Computed values

Crystal  Space group  Case  Method  Remark  Result
O8ScSi2Ta  I-4m2  (110) plane strained biaxially by -0.75%  MACE-MPA-0 (machine-learned potential)  -  atomic volume 11 Å3/atom
ordered Ta0.5Nb0.5C  R-3m  (0001) plane strained biaxially by +1.2%  PET-OMAD-S (machine-learned potential)  -  ΔE vs. the undeformed cell 3.970 meV per atom; half-trace of the in-plane stress tensor (compression negative) 4.809 GPa
Ti2C  R-3m  -  PET-OMat-S (machine-learned potential)  -  frequency of the lowest Γ-point optical mode (negative values denote imaginary frequencies) 254.2 cm⁻¹
Al2CoNa4O6  Pnnm  -  PBE+U  -  largest single-site spin moment (m_max) 2.730 μB
NiPd  P-6m2  -  DFT (PBE)  -  total magnetic moment per atom 0.5 μB/atom
Cl2CuMg2O2  I4/mmm  -  DFT (LDA)  doubtful: it relaxed to a cell whose proportions differ from the given one's by over 8%  formation energy per atom -1.8 eV atom⁻¹
Cu4SnP10  R3m  -  DFT (PBE)  -  formation energy per atom -0.1 eV atom⁻¹
ordered ZnS0.5Se0.5  Cm  -  DFT (PBEsol)  -  εs 10